Calculations on Zr-doped rutile GeO2 (P42/mnm) with 4.17% of the Ge sites substituted (1.5×10²¹ cm⁻³) (non-SOC calculation, ordered array of neutral impurities, host at its undoped r2SCAN lattice constants) with DFT (r2SCAN) (remark: not checked against measurements) yield a mean energy of the second-lowest Zr d level in the conduction band relative to the VBM of 5.37 eV, a bottom of the second Zr d level from the bottom in the conduction band, referenced to the valence band maximum of 4.99 eV, an E_top of the second-lowest Zr d conduction-band level − E_VBM of 5.58 eV, an occupation of the second Zr d level from the bottom within the conduction band of 0.0 % and a localisation on Zr of the next-to-lowest Zr d level in the conduction band of 63 %.

Calculations on an O atom (bonded to 2 Ga and 1 Zn; 2.84 Å from the defect) at an O vacancy holding one H (charge +1; as H on metal; the missing O was bonded to 1 In, 1 Ga and 1 Zn; nearest metals Ga at 1.9 Å, Zn at 1.9 Å, In at 2.2 Å, Ga at 3.5 Å and Ga at 3.5 Å) in amorphous InGaZnO4 (cooled at 3 K/ps) with DFT (r2SCAN) (remark: such values missed their lab check; a learned potential made the glass) yield a ¹⁷O quadrupolar coupling constant C_Q of 5.27 MHz and an EFG asymmetry parameter η of 0.35.